DFT results

We ran r²SCAN on Os migration by the vacancy mechanism in Nb2N (P-31m) (on Nb's site, paired with a vacancy of Nb) and found that its q_Bader(Os) at the transition state is -0.33 e, its m_Os at the TS is 0 μB, its saddle-point relaxation volume is -5.5 Å3 and its minimum Os-N distance at the transition state is 2.05 angstrom.